Calculations on ordered Cu2Sn0.5Ge0.5 (Cmcm, orthorhombic) with r2SCAN meta-GGA yield a reflectivity (450 nm) of 62 %, a reflectivity (550 nm) of 69 %, a reflectivity (633 nm) of 75 % and a reflectivity (650 nm) of 76 %.
With r2SCAN meta-GGA, we obtain for Zr4PtAu (P4/mcc, tetragonal) a per-atom electron population of the occupied Zr(4d) states of 3.1, an occupied Zr 4d band centre relative to E_F of -1.50 eV, a per-atom electron population of the occupied Pt(5d) states of 8.8, an occupied Pt 5d band centre relative to E_F of -4.28 eV, a per-atom electron population of the occupied Au(5d) states of 9.5 and an occupied Au 5d band centre relative to E_F of -5.66 eV.
With r2SCAN meta-GGA, we obtain for Ti8C3P2N3 (P-3m1, trigonal) a K_0 of 235 GPa.
With r2SCAN meta-GGA, we obtain for SrYZn2 (P4/mmm, tetragonal) a minimum strontium–zinc bond distance d_min of 3.20 Å and a minimum yttrium–zinc bond distance d_min of 3.20 Å.
Calculations on MgNi2P (Pnma, orthorhombic) with r2SCAN meta-GGA yield a Re ε_r at 633 nm wavelength of 2.0 and an imaginary part of the dielectric function at 633 nm of 18.
With r2SCAN meta-GGA, we obtain for La8Ru3Ir2 (C2/m, monoclinic) a La 5d projected DOS at the Fermi level (states/eV per La atom) of 0.31, a La 4f projected DOS at the Fermi level (states/eV per La atom) of 0.030, a Ru 4d projected DOS at the Fermi level (states/eV per Ru atom) of 0.17 and an Ir 5d projected DOS at the Fermi level (states/eV per Ir atom) of 0.081.
Calculations on C4SBr4 (Pc, monoclinic) with r2SCAN+rVV10 yield a formation energy of 0.3 eV/atom.
Calculations on Mg2ZrIn4Sn (I4/mmm, tetragonal) with r2SCAN meta-GGA yield a per-atom electron population of the occupied Sn(5s) states of 1.6, an occupied Sn 5s band centre relative to E_F of -6.62 eV, a per-atom electron population of the occupied Sn(5p) states of 2.6 and an occupied Sn 5p band centre relative to E_F of -3.69 eV.
With r2SCAN+rVV10, we obtain for C7H9CuNO7P2 (P-1, triclinic) a Cu quadrupolar coupling constant C_Q (absolute value) of 63.0 MHz and a highest zero-field quadrupole resonance frequency of the Cu nuclei of 31.5 MHz.
Calculations on La2ScMg (P4/mmm, tetragonal) with r2SCAN meta-GGA yield a formation energy of 0.0 eV/atom.
Calculations on ZrNb5Mo6 (Immm) with r2SCAN meta-GGA yield a per-atom electron population of the occupied Zr(4d) states of 3.1, an occupied Zr 4d band centre relative to E_F of -1.81 eV, a per-atom electron population of the occupied Nb(4d) states of 4.1, an occupied Nb 4d band centre relative to E_F of -2.03 eV, a per-atom electron population of the occupied Mo(4d) states of 5.3 and an occupied Mo 4d band centre relative to E_F of -1.88 eV.
Calculations on TiRuPdAl (P4mm) with r2SCAN meta-GGA yield an unscreened free-carrier plasma energy ħω_p of 3.48 eV, a smallest eigenvalue of the unscreened plasma frequency tensor of 1.51 eV, a lowest plasmon frequency of 17.42 eV, a solar-weighted absorptance of an optically thick sample of 48 %, a visible light transmittance of a 10 nm film of 23 % and a hyperbolic spectral bandwidth Δ(ħω) of 0.00 eV.